According to r2SCAN, tetragonal Al2Ir2FeMnTa2 in P-4m2 has a formation energy of -0.61 eV/atom.
At the HSE06+D3(BJ) level, BaAsTe2F in C2/m shows a formation energy of -1.57 eV/atom.